First-principles data

| Compound | Space group | System | Functional | Remark | Result |
|---|---|---|---|---|---|
| Ba3HfO5 | P4/ncc | - | DFT (r2SCAN) | with most of the surface rearranged | mean surface energy of the equilibrium shape 0.60 J/m²; share of the equilibrium shape on its main form of face 46 %; flatness of the equilibrium shape 1; elongation of the equilibrium shape 1; sphericity of the equilibrium shape 0.90; formation energy of a 5 nm particle -3.055 eV per atom |
| Gd3Be2AlO8 | P21/c | - | DFT (r2SCAN) | - | shear modulus 98 GPa; Young's modulus 248 GPa |
| KCu9 | P-3 | - | r2SCAN+rVV10 | - | net moment 0.00 μB/atom |
| BaTiN2 | P21/c | - | hybrid DFT (HSE06) | - | computed least direct gap 2.56 eV; computed band gap with spin-orbit coupling 2.56 eV |
| cubic cadmium peroxide | Pa-3 | - | the study of doping limits (r2SCAN, against HSE06's band edges) | - | p-type doping limit above the valence-band top -0.80 eV; n-type doping limit below the conduction-band bottom 1.25 eV |
| BeSiP2 | I-42d | (1 1 0) slab, slab: large | the study of adsorption in HSE06+D4 (starting from r2SCAN's structures) | - | adsorption energy of H by HSE06+D4 -0.37 eV |
| IrGe2 | Cmce | - | DFT (r2SCAN) | - | density 11.37 g/cm³; energy above competing phases 42 meV/atom; cohesive energy 5.19 eV/atom; states at Fermi level 0.34 per eV per atom |
| Ba2NiPtO6 | P-3m1 | - | r2SCAN+U | - | net moment 0.00 μB/atom |